| compound | space group | method | calculated band-gap energy [eV] |
|---|---|---|---|
| AlGeSe | C2/m, #12 | r2SCAN+D3(BJ) | 1.11 |